Calculations on an interstitial Ru atom (Ru_i) in bixbyite lanthanum oxide with r²SCAN with HSE06 band edges (remark: a lower state may be missing) yield a zero phonon line (electron capture at charge +3) of 3.20 eV, a relaxation energy (electron capture at charge +3) of 0.99 eV, a mean phonon energy (electron capture at charge +3) of 48 meV, a lower bound on the Huang Rhys factor (electron capture at charge +3) of 20.6, a classical barrier to nonradiative capture (electron capture at charge +3) of 1.23 eV and an emission width at 300 K (electron capture at charge +3) of 0.60 eV.

Calculations on Al-site Sr (Sr_Al) in GaAl7N8 (No. 8) (an ordered alloy, on the 2a site with 4 N neighbours at a mean 1.90 Å) with r²SCAN with HSE06 band edges + a polaron self-interaction correction (remark: this method missed its lab check on levels) yield a zero phonon line (electron capture at charge 0) of 3.53 eV, a relaxation energy (electron capture at charge 0) of 0.73 eV, a mean phonon energy (electron capture at charge 0) of 69 meV, a lower bound on the Huang Rhys factor (electron capture at charge 0) of 10.5, a classical barrier to nonradiative capture (electron capture at charge 0) of 2.68 eV and an emission width at 300 K (electron capture at charge 0) of 0.57 eV.

Calculations on interstitial Ru in rutile MgF2 (P42/mnm) with r²SCAN with HSE06 band edges (remark: a lower state may be missing; an unsure finite-size correction) yield a zero phonon line (hole capture at charge +1) of 5.02 eV, a relaxation energy (hole capture at charge +1) of 2.45 eV, a mean phonon energy (hole capture at charge +1) of 50 meV, a lower bound on the Huang Rhys factor (hole capture at charge +1) of 49.2, a classical barrier to nonradiative capture (hole capture at charge +1) of 0.67 eV and an emission width at 300 K (hole capture at charge +1) of 0.95 eV.

Calculations on In-site Nb (Nb_In) in In3AlAs4 (No. 215) (an ordered alloy) with r²SCAN+rVV10 with HSE06 band edges yield a zero phonon line (hole capture at charge 0) of 0.60 eV, a relaxation energy (hole capture at charge 0) of 0.11 eV and an emission width at 300 K (hole capture at charge 0) of 0.18 eV.

Calculations on Sc on Mg's site in MgZn3Se4 (P-43m) (an ordered alloy) with DD-RSH-CAM (remark: this method missed its lab check on levels) yield a zero phonon line (hole capture at charge 0) of 3.13 eV, a relaxation energy (hole capture at charge 0) of 0.32 eV, a mean phonon energy (hole capture at charge 0) of 25 meV, a lower bound on the Huang Rhys factor (hole capture at charge 0) of 12.5, a classical barrier to nonradiative capture (hole capture at charge 0) of 6.27 eV and an emission peak if radiative (hole capture at charge 0) of 2.81 eV.

With HSE06, we obtain for Al-site Co (Co_Al) in GaAl3P4 (No. 215) (an ordered alloy) (remark: this method missed its lab check on levels) a zero phonon line (electron capture at charge 0) of 1.94 eV, a relaxation energy (electron capture at charge 0) of 0.18 eV, a mean phonon energy (electron capture at charge 0) of 36 meV, a lower bound on the Huang Rhys factor (electron capture at charge 0) of 5.1, a classical barrier to nonradiative capture (electron capture at charge 0) of 4.20 eV and an emission peak if radiative (electron capture at charge 0) of 1.76 eV.

With r²SCAN with HSE06 band edges + a polaron self-interaction correction, we obtain for Al-site K (K_Al) in ScAl7N8 (No. 8) (an ordered alloy, on the 2a site with 4 N neighbours at a mean 1.91 Å) (remark: a lower state may be missing) a zero phonon line (electron capture at charge -1) of 2.88 eV, a relaxation energy (electron capture at charge -1) of 0.77 eV, a mean phonon energy (electron capture at charge -1) of 74 meV, a lower bound on the Huang Rhys factor (electron capture at charge -1) of 10.3, a classical barrier to nonradiative capture (electron capture at charge -1) of 1.46 eV and an emission width at 300 K (electron capture at charge -1) of 0.59 eV.

With r²SCAN with HSE06 band edges, we obtain for Ta-site Nb (Nb_Ta) in ferroelectric lithium tantalate (No. 161) (remark: the carriers may be the host's own; a charge may not be stable) a zero phonon line (electron capture at charge +3) of 4.50 eV, a relaxation energy (electron capture at charge +3) of 1.33 eV, a mean phonon energy (electron capture at charge +3) of 78 meV, a lower bound on the Huang Rhys factor (electron capture at charge +3) of 17.0, a classical barrier to nonradiative capture (electron capture at charge +3) of 1.89 eV and an emission width at 300 K (electron capture at charge +3) of 0.80 eV.

With HSE06, we obtain for Al-site Ba (Ba_Al) in YAl3N4 (No. 8) (an ordered alloy, on the 2a site with 4 N neighbours at a mean 1.96 Å) (remark: not checked against measurements) a zero phonon line (electron capture at charge 0) of 3.10 eV, a relaxation energy (electron capture at charge 0) of 0.79 eV, a mean phonon energy (electron capture at charge 0) of 63 meV, a lower bound on the Huang Rhys factor (electron capture at charge 0) of 12.5, a classical barrier to nonradiative capture (electron capture at charge 0) of 1.70 eV and an emission peak if radiative (electron capture at charge 0) of 2.32 eV.

Calculations on Zr-site Cd (Cd_Zr) in HfZrO4 (HZO) (No. 2) (an ordered alloy) with r²SCAN with HSE06 band edges + a polaron self-interaction correction yield a zero phonon line (electron capture at charge -1) of 4.12 eV, a relaxation energy (electron capture at charge -1) of 1.02 eV, a mean phonon energy (electron capture at charge -1) of 52 meV, a lower bound on the Huang Rhys factor (electron capture at charge -1) of 19.5, a classical barrier to nonradiative capture (electron capture at charge -1) of 2.36 eV and an emission width at 300 K (electron capture at charge -1) of 0.62 eV.

Calculations on Si-site Nb (Nb_Si) in HfSiO4 (hafnium silicate) (No. 141) with HSE06 (remark: this method missed its lab check on levels) yield a zero phonon line (hole capture at charge 0) of 4.82 eV, a relaxation energy (hole capture at charge 0) of 1.19 eV, a mean phonon energy (hole capture at charge 0) of 83 meV, a lower bound on the Huang Rhys factor (hole capture at charge 0) of 14.3, a classical barrier to nonradiative capture (hole capture at charge 0) of 2.76 eV and an emission peak if radiative (hole capture at charge 0) of 3.63 eV.

With DD-RSH-CAM, we obtain for Mg-site Sc (Sc_Mg) in MgZnSe2 (No. 115) (an ordered alloy) (remark: this method missed its lab check on levels) a zero phonon line (hole capture at charge 0) of 3.29 eV, a relaxation energy (hole capture at charge 0) of 0.37 eV, a mean phonon energy (hole capture at charge 0) of 27 meV, a lower bound on the Huang Rhys factor (hole capture at charge 0) of 14.0, a classical barrier to nonradiative capture (hole capture at charge 0) of 5.66 eV and an emission peak if radiative (hole capture at charge 0) of 2.91 eV.

Calculations on an interstitial Pd atom (Pd_i) in ceria (CeO2) with DD-RSH-CAM (remark: a lower state may be missing; this method missed its lab check on levels) yield a zero phonon line (hole capture at charge +1) of 2.61 eV, a relaxation energy (hole capture at charge +1) of 1.51 eV, a mean phonon energy (hole capture at charge +1) of 46 meV, a lower bound on the Huang Rhys factor (hole capture at charge +1) of 33.2, a classical barrier to nonradiative capture (hole capture at charge +1) of 0.20 eV and an emission peak if radiative (hole capture at charge +1) of 1.09 eV.

Calculations on Ba on Ga's site in zinc-blende GaP (F-43m) with DD-RSH-CAM (remark: this method missed its lab check on levels) yield a zero phonon line (electron capture at charge 0) of 1.17 eV, a relaxation energy (electron capture at charge 0) of 0.29 eV, a mean phonon energy (electron capture at charge 0) of 32 meV, a lower bound on the Huang Rhys factor (electron capture at charge 0) of 9.1, a classical barrier to nonradiative capture (electron capture at charge 0) of 0.65 eV and an emission peak if radiative (electron capture at charge 0) of 0.87 eV.

Calculations on S-site Bi (Bi_S) in hexagonal cadmium sulfide with HSE06 (remark: not checked against measurements) yield a zero phonon line (hole capture at charge -1) of 1.45 eV, a relaxation energy (hole capture at charge -1) of 0.38 eV, a mean phonon energy (hole capture at charge -1) of 22 meV, a lower bound on the Huang Rhys factor (hole capture at charge -1) of 17.5, a classical barrier to nonradiative capture (hole capture at charge -1) of 0.74 eV and an emission peak if radiative (hole capture at charge -1) of 1.07 eV.

With DD-RSH-CAM, we obtain for Si-site Cd (Cd_Si) in Si2CN4 (silicon carbodiimide nitride) (No. 41) a zero phonon line (electron capture at charge -1) of 4.75 eV, a relaxation energy (electron capture at charge -1) of 1.16 eV, a mean phonon energy (electron capture at charge -1) of 102 meV, a classical barrier to nonradiative capture (electron capture at charge -1) of 2.79 eV, an emission peak if radiative (electron capture at charge -1) of 3.59 eV and an emission width at 300 K (electron capture at charge -1) of 0.82 eV.

Calculations on an interstitial C atom (C_i) in Ga3AlP4 (No. 215) (an ordered alloy) with DD-RSH-CAM (remark: a lower state may be missing; this method missed its lab check on levels) yield a zero phonon line (hole capture at charge -1) of 1.51 eV, a relaxation energy (hole capture at charge -1) of 0.35 eV, a mean phonon energy (hole capture at charge -1) of 53 meV, a lower bound on the Huang Rhys factor (hole capture at charge -1) of 6.7, a classical barrier to nonradiative capture (hole capture at charge -1) of 0.94 eV and an emission peak if radiative (hole capture at charge -1) of 1.15 eV.

With DD-RSH-CAM, we obtain for an interstitial Fe atom (Fe_i) in Ga7AlAs8 (No. 216) (an ordered alloy) (remark: a lower state may be missing; this method missed its lab check on levels) a zero phonon line (electron capture at charge +2) of 0.96 eV, a relaxation energy (electron capture at charge +2) of 0.34 eV, an emission peak if radiative (electron capture at charge +2) of 0.62 eV and an emission width at 300 K (electron capture at charge +2) of 0.32 eV.

With HSE06, we obtain for Y-site Fe (Fe_Y) in YAG (YAG) (remark: this method missed its lab check on levels) a zero phonon line (electron capture at charge 0) of 3.20 eV, a relaxation energy (electron capture at charge 0) of 1.10 eV, a mean phonon energy (electron capture at charge 0) of 71 meV, a lower bound on the Huang Rhys factor (electron capture at charge 0) of 15.5, a classical barrier to nonradiative capture (electron capture at charge 0) of 0.99 eV and an emission peak if radiative (electron capture at charge 0) of 2.09 eV.

Calculations on Be-site Re (Re_Be) in alpha-beryllium oxide with DD-RSH-CAM yield a zero phonon line (hole capture at charge 0) of 6.71 eV, a relaxation energy (hole capture at charge 0) of 1.31 eV, a mean phonon energy (hole capture at charge 0) of 104 meV, a lower bound on the Huang Rhys factor (hole capture at charge 0) of 12.6, a classical barrier to nonradiative capture (hole capture at charge 0) of 5.55 eV and an emission peak if radiative (hole capture at charge 0) of 5.40 eV.

Calculations on interstitial Pd in rhombohedral YOF (R-3m) with HSE06 (remark: a lower state may be missing; this method missed its lab check on levels) yield a zero phonon line (electron capture at charge +1) of 3.33 eV, a relaxation energy (electron capture at charge +1) of 1.16 eV, a mean phonon energy (electron capture at charge +1) of 59 meV, a lower bound on the Huang Rhys factor (electron capture at charge +1) of 19.9, a classical barrier to nonradiative capture (electron capture at charge +1) of 1.01 eV and an emission peak if radiative (electron capture at charge +1) of 2.17 eV.

Calculations on an interstitial Ni atom (Ni_i) in MgZnO2 (No. 26) (an ordered alloy) with DD-RSH-CAM (remark: a lower state may be missing; this method missed its lab check on levels) yield a zero phonon line (hole capture at charge +1) of 5.10 eV, a relaxation energy (hole capture at charge +1) of 1.75 eV, a mean phonon energy (hole capture at charge +1) of 53 meV, a lower bound on the Huang Rhys factor (hole capture at charge +1) of 33.0, a classical barrier to nonradiative capture (hole capture at charge +1) of 1.60 eV and an emission peak if radiative (hole capture at charge +1) of 3.35 eV.

Calculations on Mg-site Er (Er_Mg) in normal spinel magnesium aluminate with r²SCAN with HSE06 band edges + a polaron self-interaction correction (remark: this method missed its lab check on levels) yield a zero phonon line (hole capture at charge 0) of 6.88 eV, a relaxation energy (hole capture at charge 0) of 1.38 eV, a mean phonon energy (hole capture at charge 0) of 74 meV, a lower bound on the Huang Rhys factor (hole capture at charge 0) of 18.6, a classical barrier to nonradiative capture (hole capture at charge 0) of 5.50 eV and an emission width at 300 K (hole capture at charge 0) of 0.80 eV.

Calculations on In-site W (W_In) in InAlP2 (No. 115) with r²SCAN with HSE06 band edges yield a zero phonon line (hole capture at charge 0) of 1.41 eV, a relaxation energy (hole capture at charge 0) of 0.09 eV and an emission width at 300 K (hole capture at charge 0) of 0.16 eV.

With DD-RSH-CAM, we obtain for vanadium (V, which isn't a vacancy) on In's site in InAl7N8 (Cm) (an ordered alloy) (remark: this method missed its lab check on levels) a zero phonon line (electron capture at charge +1) of 2.88 eV, a relaxation energy (electron capture at charge +1) of 0.91 eV, a mean phonon energy (electron capture at charge +1) of 97 meV, a lower bound on the Huang Rhys factor (electron capture at charge +1) of 9.4, a classical barrier to nonradiative capture (electron capture at charge +1) of 1.07 eV and an emission peak if radiative (electron capture at charge +1) of 1.97 eV.

With HSE06, we obtain for Mn on Li's site in ferroelectric LiNbO3 (R3c) (remark: a less sure level; this method missed its lab check on levels) a zero phonon line (hole capture at charge +1) of 2.66 eV, a relaxation energy (hole capture at charge +1) of 1.67 eV, a mean phonon energy (hole capture at charge +1) of 58 meV, a lower bound on the Huang Rhys factor (hole capture at charge +1) of 28.9, a classical barrier to nonradiative capture (hole capture at charge +1) of 0.15 eV and an emission peak if radiative (hole capture at charge +1) of 0.99 eV.

Calculations on Re on Ge's site in Ge4SeS3 (P-1) (an ordered alloy, on the 2i site with 2 S + 1 Se neighbours at a mean 2.48 Å) with HSE06 yield a zero phonon line (electron capture at charge 0) of 0.92 eV, a relaxation energy (electron capture at charge 0) of 0.21 eV, a mean phonon energy (electron capture at charge 0) of 26 meV, a lower bound on the Huang Rhys factor (electron capture at charge 0) of 8.2, a classical barrier to nonradiative capture (electron capture at charge 0) of 0.60 eV and an emission peak if radiative (electron capture at charge 0) of 0.71 eV.

With HSE06, we obtain for an interstitial W atom (W_i) in cubic scandium oxide (remark: a lower state may be missing; a charge may not be stable; this method missed its lab check on levels) a zero phonon line (hole capture at charge +2) of 3.07 eV, a relaxation energy (hole capture at charge +2) of 0.84 eV, a mean phonon energy (hole capture at charge +2) of 73 meV, a lower bound on the Huang Rhys factor (hole capture at charge +2) of 11.6, a classical barrier to nonradiative capture (hole capture at charge +2) of 1.47 eV and an emission peak if radiative (hole capture at charge +2) of 2.23 eV.

Calculations on Pb-site Rh (Rh_Pb) in rock-salt lead sulfide with DD-RSH-CAM (remark: this method missed its lab check on levels) yield a zero phonon line (electron capture at charge +1) of 0.37 eV.

Calculations on interstitial Mo in Al7BN8 (Cm) (an ordered alloy) with DD-RSH-CAM (remark: a lower state may be missing; this method missed its lab check on levels) yield a zero phonon line (electron capture at charge +1) of 2.98 eV, a relaxation energy (electron capture at charge +1) of 0.82 eV, a mean phonon energy (electron capture at charge +1) of 107 meV, a lower bound on the Huang Rhys factor (electron capture at charge +1) of 7.7, a classical barrier to nonradiative capture (electron capture at charge +1) of 1.41 eV and an emission peak if radiative (electron capture at charge +1) of 2.16 eV.

Calculations on vanadium (V, which isn't a vacancy) on Al's site in α-AlF3 (R-3c) with HSE06 (remark: this method missed its lab check on levels) yield a zero phonon line (electron capture at charge +1) of 7.08 eV, a relaxation energy (electron capture at charge +1) of 1.67 eV, a mean phonon energy (electron capture at charge +1) of 87 meV, a lower bound on the Huang Rhys factor (electron capture at charge +1) of 19.2, a classical barrier to nonradiative capture (electron capture at charge +1) of 4.41 eV and an emission peak if radiative (electron capture at charge +1) of 5.42 eV.

Calculations on O-site P (P_O) in ZrSiO4 (zirconium silicate) (No. 141) with DD-RSH-CAM (remark: this method missed its lab check on levels) yield a zero phonon line (hole capture at charge -1) of 4.95 eV, a relaxation energy (hole capture at charge -1) of 0.93 eV, a mean phonon energy (hole capture at charge -1) of 76 meV, a lower bound on the Huang Rhys factor (hole capture at charge -1) of 12.2, a classical barrier to nonradiative capture (hole capture at charge -1) of 4.37 eV and an emission peak if radiative (hole capture at charge -1) of 4.02 eV.